* PDMAT on bare Ti(0001), coverage 0.84 per nm², intact: rev-vdW-DF2 (remark: the program warned about an electronic state; partly dissociated, with a bond stretched by over 18%; at best metastable, as a reacted form is lower in r2SCAN+rVV10) minimum Ta-Ti distance between adsorbate Ta and surface Ti 2.91 Å